HgZn₄S₂Te₃ (R3m, No. 160); PET-OMAD-S (machine-learned potential); volume: 25 Å³/atom
Al₂PAs (P-4m2, No. 115); GFN1-xTB (tight binding); volume: 21 Å³/atom
VWZr₂C₄ (R-3m, No. 166), keeping the VWTi₂C₄ lattice; PBEsol+DMFT; largest lasting moment of a d shell in the paramagnet: 0.118 μB; largest instantaneous moment of a d shell: 1.707 μB; mass enhancement of the quasiparticles: 1.065
La₂Zn₅Al₃ (P-4m2, No. 115), P = 3 GPa; MACE-MPA-0 (machine-learned potential); volume: 20 Å³/atom
ScMnGe (P-62m, No. 189); SevenNet-l3i5 (machine-learned potential); elastic constant C44: 52.61 GPa; Poisson's ratio (Hill average): 0.328; longitudinal speed of sound in a polycrystal: 5.125 km/s; transverse speed of sound in a polycrystal: 2.595 km/s; elastic Debye temperature: 340.7 K
Ba₂RuFeO₆ (Fm-3m, No. 225), uniaxial strain ε = +0.75% along [111]; HSE06; computed band gap: 1.4 eV
PNO₂F₆ (C2/m, No. 12), biaxial ε∥ = -1%, (001) plane; HSE06+D3; computed smallest direct gap: 5.768 eV; energy relative to the unstrained cell: 1.085 meV/atom; mean in-plane stress, positive in tension: -0.382 GPa
Al₂Se₃ (Pna2₁, No. 33); r²SCAN (remark: doubtful); electron effective mass: 0.17 m_e
KNdSe2 (R-3m); HSE06 (remark: not the ground state); largest spin moment on one atom: 2.997 μB
NaMg₅ (P6/mmm, No. 191); BLYP; bulk modulus: 24 GPa
SmCuO₃ (Pm-3m, No. 221); PBEsol; density of states within about 0.2 eV of the Fermi level: 1.464 states/eV per atom; spin polarisation near the Fermi level: 85.41 %; largest spin moment on one atom: 5.108 μB
Ta2Pt2S6TeSe (Cm); r²SCAN+D3(BJ); volume: 20 Å³/atom
CsAuHgS₂ (Cmme, No. 67); PBEsol (remark: doubtful); hole mass (harmonic mean over directions): 0.643 m_e
C₁₂H₈N₂Se₄ (P-1, No. 2); HSE06+D3(BJ); electron effective mass: 0.52 m_e
NiRuCu₃ (Imm2, No. 44); HISS; computed band gap: 0.0 eV
Cr₃W₆Mo₂ (C2/m, No. 12); PBEsol; formation energy: 0.1 eV/atom
Zr₅TaSi₄ (P4/m, No. 83), +2.4% biaxial strain parallel to (001), zero out-of-plane strain; BEEF-vdW; density of states within about 0.2 eV of the Fermi level: 0.678 states/eV per atom
WMo3S6Se2 (Imm2), +1.8% shear strain between [001] and [100]; HSE06; computed band gap: 1.2 eV
Zn₃HfRh₈ (P3m1, No. 156); PBEsol; volume: 15 Å³/atom
SrPt₃B (P4mm, No. 99); PBEsol; formation energy: -0.6 eV/atom
CoPtNiSi₃ (Pmm2, No. 25), uniaxial strain ε = -1.2% along [100]; LDA; computed band gap: 0.0 eV
AgC₄N₃ (Ima2, No. 46); HSE06+D3(BJ); onset of strong absorption (10 per μm): 4.860 eV; reflectance at 589 nm: 9.741 %; refractive index at 589 nm: 1.907; extinction coefficient at 589 nm: 0.000; refractive index at 193 nm: 1.621; extinction coefficient at 193 nm: 1.571
K₂CuAuCl₆ (I4/mmm, No. 139), biaxial ε∥ = +0.5%, (001) plane; SevenNet-0 (machine-learned potential); energy relative to the unstrained cell: 0.101 meV/atom; mean in-plane stress, positive in tension: 0.115 GPa
CsRbTeSe (P3m1, No. 156); r²SCAN; electron effective mass: 0.34 m_e